Computed values

r²SCAN run on VCrMn3 (space group Cmcm) finished: magnetic moment = 0.00 μB per atom